Calculated properties

We ran DFT (r2SCAN) on Co substituting for Si at the B20 CoSi(001)/O-terminated α-quartz SiO₂(0001) coincidence interface (one antisite atom per 1.54 nm², 8:7 coincidence of surface cells, 0° rotation, SiO₂ strained by 2.9% and 1.8%) (remark: this method missed its lab check; an idealized interface, with no sites tried inside the SiO2; the partner has distorted; the host has moments that may be an artifact; the interface was relaxed in a higher electronic state; the conductor would break within itself first; the fracture surfaces are metastable; the bare oxygen-rich face may have a lower form) and found that its change in work of separation per antisite atom from the Rice–Wang model, antisite on the CoSi fracture surface, negative for embrittlement is -0.32 eV and its change in the ideal work of separation per unit area, antisite on the CoSi fracture surface is -0.03 J/m².

When Si substituting for W at the coincidence interface of tetragonal WSi2(110) with N-terminated TiN(111) (one antisite atom per 0.71 nm², matched at 4:9 surface cells, rotated by 0.2°, TiN strained by 1.2% and 0.4%) is calculated with RPBE (remark: the same calculation in r2SCAN missed its lab check; an idealized interface, with no sites tried inside the TiN), the change in work of separation per antisite atom from the Rice–Wang model, antisite on the TiN fracture surface, negative for embrittlement is -2.31 eV.

When Si substituting for Ti at the coincidence interface of C54 TiSi2(001) with Ti-terminated TiN(111) (one antisite atom in 1.38 nm², cells matched 7:19 at the surfaces, in-plane twist 4.2°, TiN strains -3.1% and -3.6%, abc setting ordered shortest to longest) is calculated with DFT (r2SCAN) (remark: this method missed its lab check; an idealized interface, with no sites tried inside the TiN; the host has moments that may be an artifact; the interface was relaxed in a higher electronic state; the conductor would break within itself first), the change in work of separation per antisite atom from the Rice–Wang model, antisite on the TiSi₂ fracture surface, negative for embrittlement is -0.69 eV and the change in the ideal work of separation per unit area, antisite on the TiSi₂ fracture surface is -0.08 J/m².

When Si substituting for Co at the coincidence interface of B20 CoSi(001) with TiN(001) (one antisite atom per 0.77 nm², 4:9 coincidence of surface cells, 0° rotation, TiN strained by -2.4% and -2.4%) is calculated with DFT-PBEsol (remark: the same calculation in r2SCAN missed its lab check; an idealized interface, with no sites tried inside the TiN; the interface was relaxed in a higher electronic state), the change in work of separation per antisite atom from the Rice–Wang model, antisite on the CoSi fracture surface, negative for embrittlement is -0.53 eV.

We ran RPBE on scandium substituted for aluminum at the coincidence-site-lattice (CSL) interface of Al₃Sc(111) and Ru(0001) (one antisite per 0.87 nm² of interface, 3:13 surface-cell match, rotation angle 16.1°, Ru under 2.7% and 2.7% in-plane strain) (remark: the same calculation in r2SCAN missed its lab check; an idealized interface, with no sites tried inside the Ru; the conductor would break within itself first) and found that its change in work of separation per antisite atom from the Rice–Wang model, antisite on the Al₃Sc fracture surface, negative for embrittlement is 0.03 eV.

We ran DFT-PBEsol on Ti substituting for Si at the coincidence interface of C54 TiSi2(001) with Si-terminated 3C-SiC(111) (one antisite atom in 0.59 nm², cells matched 3:7 at the surfaces, in-plane twist 10.7°, SiC strains 1.6% and 1%, abc setting ordered shortest to longest) (remark: the same calculation in r2SCAN missed its lab check; an idealized interface, with no sites tried inside the SiC) and found that its change in work of separation per antisite atom from the Rice–Wang model, antisite on the TiSi₂ fracture surface, negative for embrittlement is 0.37 eV.

When the Ni_Si substitutional defect at the (011) twin boundary in MnP-type NiSi (antisite areal density 1/0.66 nm⁻²) is calculated with DFT (r2SCAN) (remark: not checked against measurements; a lower, rearranged form isn't counted), the Rice-Wang Δ(2γ_int) per antisite atom, negative if embrittling, with the antisite atom at its most stable site on either fracture surface is -0.05 eV, the change in the work of separation per unit area for an antisite atom at its lowest-energy site on either of the two fracture surfaces is -0.01 J/m² and the antisite free-surface segregation energy, preferred site on either fracture surface vs bulk NiSi substitutional site (negative if favourable) is 0.04 eV.

When Co substituting for Si at the coincidence interface of B20 CoSi(001) with two sheets of graphene (1 antisite per 0.77 nm² of interface, 4:15 coincidence of surface cells, twist angle 15°, in-plane strains of 0.8% and -3% in graphene) is calculated with RPBE+D4 (remark: the same calculation in r2SCAN missed its lab check; an idealized interface, with no sites tried inside the graphene; the interface was relaxed in a higher electronic state; the host has moments that may be an artifact), the change in work of separation per antisite atom from the Rice–Wang model, antisite on the CoSi fracture surface, negative for embrittlement is 0.00 eV.

We ran RPBE on Ti substituting for Si at the coincidence interface of C54 TiSi2(001) with Ta-terminated WC-type TaN(0001) (one antisite atom per 1.38 nm², matched at 7:19 surface cells, rotated by 4.2°, TaN strained by -1.2% and -1.8%, with a the shortest axis and c the longest) (remark: the same calculation in r2SCAN missed its lab check; an idealized interface, with no sites tried inside the TaN; the conductor would break within itself first) and found that its change in work of separation per antisite atom from the Rice–Wang model, antisite on the TaN fracture surface, negative for embrittlement is 0.49 eV.

When Si substituting for Mo at the coincidence interface of tetragonal MoSi2(110) with TiN(001) (one antisite atom per 1.06 nm², 6:12 coincidence of surface cells, 1.7° rotation, TiN strained by 2.7% and -3.8%) is calculated with DFT-PBEsol (remark: the same calculation in r2SCAN missed its lab check; an idealized interface, with no sites tried inside the TiN), the change in work of separation per antisite atom from the Rice–Wang model, antisite on the MoSi₂ fracture surface, negative for embrittlement is -1.10 eV.

When Si substituting for Ti at the metastable form of the coincidence interface of C54 TiSi2(001) with N-terminated wurtzite AlN(000-1) (one antisite atom per 0.79 nm², matched at 4:9 surface cells, rotated by 0.1°, AlN strained by 2.5% and 1.9%, with a the shortest axis and c the longest) is calculated with RPBE (remark: the same calculation in r2SCAN missed its lab check; an idealized interface, with no sites tried inside the AlN; the clean interface may be only metastable; the conductor would break within itself first; includes a transfer of charge that parted faces wouldn't have), the change in work of separation per antisite atom from the Rice–Wang model, antisite on the AlN fracture surface, negative for embrittlement is -3.31 eV.

We ran RPBE on Si substituting for Ni at the coincidence interface of Si-terminated NiSi2(111) with Ti-terminated TiN(111) (one antisite atom per 0.88 nm², 7:12 coincidence of surface cells, 10.9° rotation, TiN strained by -2.8% and -2.8%) (remark: the same calculation in r2SCAN missed its lab check; an idealized interface, with no sites tried inside the TiN; the conductor would break within itself first) and found that its change in work of separation per antisite atom from the Rice–Wang model, antisite on the NiSi₂ fracture surface, negative for embrittlement is 0.15 eV.

When Mo substituting for Si at the coincidence interface of tetragonal MoSi2(110) with two sheets of graphene (1 antisite per 0.71 nm² of interface, 4:13 coincidence of surface cells, twist angle 13.9°, in-plane strains of 2.1% and 1.8% in graphene) is calculated with rev-vdW-DF2 (remark: the same calculation in r2SCAN missed its lab check; an idealized interface, with no sites tried inside the graphene), the Rice-Wang change in the work of separation per antisite atom (negative if embrittling) (antisite atom on the graphene fracture surface) is 6.71 eV.

We ran DFT-PBEsol on tungsten on Si sites in the tetragonal WSi₂(110) / Ta-terminated WC-type TaN(0001) coincidence interface (one antisite atom per 0.71 nm², 4:9 coincidence of surface cells, 0.2° rotation, TaN strained by 3.1% and 2.3%) (remark: the same calculation in r2SCAN missed its lab check; an idealized interface, with no sites tried inside the TaN; the conductor would break within itself first) and found that its change in work of separation per antisite atom from the Rice–Wang model, antisite on the WSi₂ fracture surface, negative for embrittlement is -0.24 eV.

We ran DFT-PBEsol on Si substituting for Co at the coincidence interface of B20 CoSi(001) with Ti(0001) (one antisite per 1.15 nm² of interface, 6:15 surface-cell match, rotation angle 0°, Ti under 3.4% and -0.5% in-plane strain) (remark: the same calculation in r2SCAN missed its lab check; an idealized interface, with no sites tried inside the Ti; the partner has distorted; a lower, rearranged form isn't counted; the interface was relaxed in a higher electronic state; the conductor would break within itself first) and found that its change in work of separation per antisite atom from the Rice–Wang model, antisite on the CoSi fracture surface, negative for embrittlement is -0.51 eV.

When Mo substituting for Si at the (103)[010] symmetric tilt grain boundary in C11b MoSi2 (one antisite atom per 0.99 nm²) is calculated with RPBE (remark: not checked against measurements), the Rice-Wang Δ(2γ_int) per antisite atom, negative if embrittling, with the antisite atom at its most stable site on either fracture surface is -0.76 eV.